When a Si atom (bonded to 4 O at 1.56 to 1.77 Å; 2.6 Å from the defect's centre; 3.9 Å into the amorphous SiO2 from the interface) at an O vacancy (charge +2; 4.8 Å into the amorphous SiO2 from the interface) in a stack of a-Al2O3/a-SiO2 stack is calculated with PBEsol ΔSCF on HSE06 geometries (remark: atoms' shifts narrowly missed their lab check; one small model of the interface; atoms move off their sites; the frozen core made Si's shifts 12% too large in test molecules), the Si 2p core-level shift (CLS) referenced to the same atom in the defect-free cell is 1.69 eV, the initial-state Si 2p binding energy shift relative to the same atom in the defect-free structure is 1.79 eV and the core-hole screening contribution to the Si 2p shift with respect to the same atom in the absence of the defect is -0.10 eV. When interstitial O in the near-interface region of the Al2O3/Al0.25Ga0.75N(0001) system (0.5 Å into the Al0.25Ga0.75N from interface 1, the Ga face, (0001), of Al0.25Ga0.75N against Al2O3, bonded to 1 Al + 3 Ga at charge +2, bonded to 1 Al + 2 Ga at charge -2) is calculated with HISS (remark: one site in one model; includes a wider rearrangement of the stack; the defect moves or rebonds away from this site; its depth differs with its charge; the same calculation in HSE06 missed its lab check), the E(0/-2) − EV, with EV of Al0.25Ga0.75N is 3.78 eV. We ran r2SCAN+rVV10//rev-vdW-DF2 on Al(CH3)2Cp adsorbed on Al/Cu-terminated η2-CuAl(001) (axes b < c < a) (remark: the same calculation in rev-vdW-DF2 missed its lab check on binding energies) and found that its free energy of adsorption with harmonic vibrational contributions at 200 °C and 10 Pa is -0.25 eV, its free energy of adsorption with harmonic vibrational contributions at 300 °C and 10 Pa is 0.04 eV and its free energy of adsorption with harmonic vibrational contributions at 400 °C and 10 Pa is 0.33 eV. We ran DD-RSH-CAM on the Pt(i) defect in cubic Zn7MgSe8 (space group F-43m) (an ordered alloy) (remark: a lower state may be missing; this method missed its lab check on levels) and found that its zero-phonon energy for electron capture at a centre of charge +1 is 2.25 eV, its Franck–Condon shift for electron capture at charge +1 is 0.29 eV, its mean phonon energy ħω for electron capture at q = +1 is 26 meV, its Huang–Rhys factor S (lower bound, electron capture, q = +1) is 11.1, its classical nonradiative multiphonon (NMP) barrier for electron capture in charge state +1 is 3.29 eV and its luminescence band maximum for radiative capture of an electron by the defect with charge +1 is 1.96 eV. When the gas-phase dissociative ionization e⁻ + Mg(SiMe3)Cl → MgCl + SiMe3⁺ + 2 e⁻ is calculated with B2GP-PLYP-D3(BJ)//ωB97X-D3(BJ) (remark: not checked against measurements), the Eth (thermochemical, 0 K) is 8.54 eV. We ran optB88-vdW//rev-vdW-DF2 on Al-terminated NiAl(100) with adsorbed Al(CH3CH(CH2)CH3)2(CH2CHCH2) (remark: the same calculation in rev-vdW-DF2 missed its lab check on binding energies) and found that its free energy of adsorption with harmonic vibrational contributions at 200 °C and 10 Pa is -1.74 eV, its free energy of adsorption with harmonic vibrational contributions at 300 °C and 10 Pa is -1.42 eV and its free energy of adsorption with harmonic vibrational contributions at 400 °C and 10 Pa is -1.11 eV. We ran ωB97M-V with measured sublimation enthalpies on the reaction Rh(acac)(cod)(g) + 67/2 O3(g) → Rh(s) + 13 CO2(g) + 67/2 O2(g) + 19/2 H2O(g) (acac: acetylacetonate, cod: 1,5-cyclooctadiene) (remark: this method missed its lab check) and found that its 298 K reaction enthalpy is -136.05 eV. We ran transition-state theory on r2SCAN+rVV10 on a single aluminum adatom on ruthenium (0001) subjected to 3% in-plane biaxial compression (remark: not checked against measurements; only a scale, as the barrier is under 3 kT) and found that its Γ_hop per path in the easiest direction at 400 °C is 2.9e+11 s⁻¹. When the Co(i) defect in monoclinic As2Se3 (arsenic(III) selenide) (space group C2/m) is calculated with DD-RSH-CAM (remark: a lower state may be missing; less sure for a partly filled d or f shell; this method missed its lab check), the (0/2+) thermodynamic transition level above the valence band edge is 0.64 eV and the (0/2+) thermodynamic transition level below the conduction band edge is 0.30 eV. We ran optB88-vdW//rev-vdW-DF2 on the TaBr* → Ta* + Br* elementary step on the (10-12) facet of TaSi2 (Si termination, 3.9 Cl/nm² precoverage) (1.53 nm² cell) (remark: the same calculation in rev-vdW-DF2 missed its lab check on clean surfaces' barriers; an adsorbed state may be short-lived; only an estimate, as no saddle converged) and found that its reverse Ea relative to isolated adsorbed products is 0.54 eV. We ran HSE06 + one-dimensional multiphonon theory on the (N(Ge) + Sn(Ge)) complex in Ge (germanium) (net spin 1 μB at charge 0 and 0 μB at charge -1) (remark: one vibration describes it poorly; from an extrapolated curve; such values missed their lab check badly, and real capture can be far faster) and found that its hole-capture cross section of the -1 charge state at room temperature, direct multiphonon process is 5.9e-14 cm², its hole-capture cross section of the -1 charge state at 150 K, direct multiphonon process is 1.4e-13 cm², its hole-capture cross section of the -1 charge state at 450 K, direct multiphonon process is 3.4e-14 cm², its direct multiphonon hole capture coefficient at room temperature for the defect in charge state -1 is 1.1e-06 cm³/s and its apparent activation energy Eσ for hole capture at charge -1, from the cross-section near 300 K is -0.03 eV. When the removal of one surface atom as H2O(g) on rearranged form of bare monoclinic ZrO2(001), after adsorbing 8.4 HF per nm² (1.07 nm² cell) is calculated with HSE06//r2SCAN+rVV10 (remark: not checked against measurements; a rebuilt layer, which a real surface needn't reach; an upper bound), the E_removal (easiest site found, any ligands from the surface) is 0.56 eV. We ran RPBE on rescaled r2SCAN geometries on a free-standing 1.95 nm diameter [100] nanowire of Mo (space group Im-3m) (60 atoms per repeat, 300 K, current along the wire) (remark: not checked against measurements) and found that its ballistic quantum conductance at ΔEF = -0.2 eV is 33.8 G₀, its ballistic quantum conductance at ΔEF = -0.1 eV is 35.1 G₀, its ballistic quantum conductance at ΔEF = +0.1 eV is 30.4 G₀ and its ballistic quantum conductance at ΔEF = +0.2 eV is 36.2 G₀. We ran ωB97M-V//r2SCAN+rVV10 on the reaction O-SiH2(NEt2)* + O3 → O-SiH(NEt2)(OOOH)* (oxidant's insertion; following O-H* + SiH2(NEt2)2 → O-SiH2(NEt2)* + HNEt2; the grafted Si is bonded to one O of the surface) on α-cristobalite SiO2(101) with 4.9 Q3 silanols (single Si-OH) per nm² (1.63 nm² cell) (remark: not checked against measurements; a lower path may exist; one determinant describes ozone poorly) and found that its activation energy with respect to the adsorbed reactant is 0.39 eV, its transition-state energy relative to the separated reactants is 0.37 eV and its reverse barrier is 4.30 eV. We ran r2SCAN ΔSCF on r2SCAN+rVV10 geometries on a Cl atom (bonded to Hf, and to Si of the surface) of intact adsorbed HfCl4 on clean Si(111) 2×2, adatom/rest-atom reconstructed (coverage 0.65 per nm²) (remark: not checked against measurements; the real surface's full reconstruction is left out; partly dissociated, with a bond stretched by over 18%; at best metastable, as a reacted form is lower) and found that its ΔBE(Cl 2p3/2) vs. Cl bonded to Hf in HfCl4(g) is -1.97 eV, its initial-state component of the Cl 2p3/2 binding energy shift with respect to Cl bound to Hf in gaseous HfCl4 is 0.28 eV and its final-state effect on the Cl 2p3/2 core-electron binding energy shift from Cl bonded to Hf in gaseous HfCl4 is -2.25 eV. We ran r2SCAN on the Ga(i) defect in hexagonal TiB2 (titanium diboride) (space group P6/mmm) (remark: not checked against measurements; may not be converged with the cell's size; it pushes an atom of B off its site) and found that its solution energy of Ga relative to bulk Ga is 9.32 eV. When a Cl atom (bonded to Al of the surface) of the adsorbed product of the step TiCl4 → TiCl3* + Cl* on bare Al(111) (coverage 0.91 per nm²) is calculated with RPBE ΔSCF on r2SCAN+rVV10 geometries (remark: not checked against measurements; the product may have lower forms), the Cl 2p3/2 binding energy shift relative to Cl bonded to Ti in gas-phase TiCl4 (work function of the adsorbate-free surface added) is -3.80 eV. When Si3H8* + F* ⟶ SiH3SiH2SiH2* + HF* over the Si-terminated tetragonal-phase MoSi2(112) slab precovered with 14.5 F atoms per nm² (1.24 nm² cell) is calculated with r2SCAN+rVV10//rev-vdW-DF2 (remark: the same calculation in rev-vdW-DF2 missed its lab check on clean surfaces' barriers; the surface itself rearranges; the layer rearranges into a lower form than its reference; the layer has a lower arrangement that the search missed; the barrier may be far too high, as the path may not begin at the reactant's lowest pose; the layer rearranges into a higher form than its reference, and a lower one may exist; may include a further rebuilding of the surface), the activation energy relative to the separately adsorbed reactants is 3.66 eV. We ran PBEsol on HSE06 geometries on Mg on Si's site next to Si on C's site in 4H-SiC (space group P63mc) (4H polytype, charge +3, spin 1/2, on the quasi-cubic site of C and the quasi-cubic site of Si, about Cs symmetry, nucleus: Si with 4 C at 1.82 to 1.97 Å, 1 Mg at 2.39 Å and 3 Si at 2.45 to 2.49 Å, part of the defect, 4.29 Å from the atom with the most spin) (remark: the isotropic part lacks core polarization) and found that its A_iso(²⁹Si) is 2.67 MHz and its silicon-29 dipolar hyperfine coupling constant (A∥ − A_iso)/2 is 0.24 MHz. When the reaction Sc(Me-amd)Cp2* → Sc(cyclo[CCHCHCHCH])(Me-amd)(Cp)* + H* on Sc/Si-terminated ScSi(010) (axes c < a < b) (Me-amd: N,N'-dimethylacetamidinate) is calculated with harmonic transition-state theory on rev-vdW-DF2 (remark: this method missed its lab check on barriers), the base-10 logarithm of the reactive sticking coefficient at 300 °C is 0.0. When Ni (space group Fm-3m) (in tension along [100], other stresses relaxed) is calculated with PBEsol (remark: past the first instability in PBEsol), the lateral strain in the [010] direction at 45% elongation is -7.0 %. We ran HISS on near-interfacial oxygen vacancy in the Si2N2O/Si(001) system (1.9 Å into the amorphous Si2N2O from interface 1, at a site bonded to 2 Si) (remark: one site in one model; shallow levels aren't counted) and found that its Fermi-level-independent charge state within the band gap of Si is 0.00 e. When the reactant complex of the gas-phase protolysis Al(CH3CH(CH3)O)(CH3)2 + CH3CH2OH → Al(CH3CH2O)(CH3)2 + CH3CH(CH3)OH (singlet) is calculated with ωB97X-D3(BJ), the r_Al–O (bond cleaved in the reaction) is 1.75 Å, the MBO of the Al–O bond that breaks in the reaction is 0.94, the r_H–O (bond cleaved in the reaction) is 0.97 Å, the MBO of the H–O bond that breaks in the reaction is 0.90, the aluminum–oxygen distance for the bond that the reaction forms is 1.98 Å and the bond order (Mayer) of the Al–O bond formed on going from reactants to products is 0.47. When Ti_Hf at the (111) CTB with a cation twin plane in cubic HfN (hafnium mononitride) (space group Fm-3m) is calculated with RPBE on r2SCAN geometries (remark: not checked against measurements; the reference site may not be converged), the E_seg at the site nearest the fault plane, negative for binding is 0.263 eV and the segregation energy at the lowest-energy site near the fault (negative = bound) is 0.100 eV. When the aqueous cleavage of the Si-N bond of Si(OPO(OH)2)(OH)2-NHSiH3 (a cluster model of nitride in phosphoric acid) by F⁻ with NH4⁺ (3 further explicit waters, etchant at 1 mol/L, its parts already together, associative path) is calculated with r2SCAN-D4/SMD//B3LYP-D4 (remark: this method missed its lab check), the ΔGRC relative to isolated reactants (T = 25 °C) is -36.4 kJ/mol, the relative Gibbs energy of TS1 (Si-F formation, 25 °C, separated reactants taken as zero) is -2.8 kJ/mol, the ΔG(separated reactants → intermediate adduct) at 25 °C is -55.4 kJ/mol, the Gibbs energy at 25 °C of the second transition state, where the silicon–nitrogen bond breaks, referenced to infinitely separated reactants is -50.8 kJ/mol and the free energy of the product complex with respect to the isolated reactants at 25 °C is -71.6 kJ/mol. When the decomposition of SiH2Cl2* to SiHCl2* + H* over silicon-terminated CoSi2(111) with preadsorbed cobalt (5.4 atoms/nm²) (1.12 nm² cell) is calculated with harmonic transition-state theory on rev-vdW-DF2 (remark: this method missed its lab check on clean surfaces' barriers; an adsorbed state may be short-lived; it may split as it lands), the log10 kf(200 °C) in s⁻¹ is 12.8, the log10 kf(300 °C) in s⁻¹ is 12.8 and the log10 kf(400 °C) in s⁻¹ is 12.9. We ran r2SCAN+rVV10 on the reaction O-H* + O-Sn(NMe2)3* → (O)2Sn(NMe2)2* + HNMe2 (later ligand exchange; following O-H* + Sn(NMe2)4 → O-Sn(NMe2)3* + HNMe2; the grafted Sn is bonded to two O of the surface) on hydroxylated HfO2 (monoclinic) (-111), 2.3 terminal + 2.3 bridging OH/nm^2 (1.31 nm² cell) (remark: this method missed its lab check on barriers; other bonds change too) and found that its overall energy barrier including desorption (largest rise from any state to a later one) is 1.86 eV. When a Ga atom (with a share of the trapped electrons; neighbours O at 1.93, 1.95 and 1.97 Å; nearest metal Zn at 2.60 Å; 1.29 Å from the defect) at an O vacancy (charge 0; the missing O was bonded to 2 Ga and 1 Zn; nearest metals Ga at 1.3 Å, Zn at 1.8 Å, Ga at 2.4 Å, Ga at 2.9 Å and Zn at 3.5 Å) in amorphous oxide of Ga and Zn in the atomic ratio 5:1 is calculated with LAK on r2SCAN geometries (remark: such values missed their lab check; a learned potential made the glass), the ⁷¹Ga QCC (C_Q) is -30.5 MHz and the η (EFG) is 0.17. We ran HSE06 on Y on Zn's site in Zn4SeS3 (space group P-43m) (an ordered alloy) (remark: this method missed its lab check) and found that its most positive thermodynamically stable charge state is 1 e and its lowest stable charge state q is 0.00 e. We ran HSE06-D3(BJ)//r2SCAN+rVV10 on the reaction In* + 3 F* + iPrOH(g) → In vacancy + InF2(OiPr)(g) + HF(g) at a top In atom (originally bonded to 3 O and 3 F) on bixbyite-structure In2O3(111) fluorinated to 3.4 F per nm² (1.78 nm² cell) (remark: r2SCAN+rVV10 missed its lab check on which materials etch) and found that its overall reaction energy, normalized per atom removed is 6.32 eV. We ran HSE06 on the (La(Al) + O(i)) complex in alpha-aluminium oxide (space group R-3c) (charge +1, spin 1/2, about C1 symmetry, nucleus: O with 1 O at 1.32 Å, 2 Al at 1.89 to 2.09 Å and 1 La at 2.61 Å, 1.32 Å from the atom with the most spin) and found that its p-orbital spin population in the atom's PAW sphere is 0.255 electrons. When interstitial N in galena (PbS) (space group Fm-3m) is calculated with DD-RSH-CAM (remark: a lower state may be missing; this method missed its lab check), the most positive thermodynamically stable charge state is 0.00 e and the lowest stable charge state q is -1 e.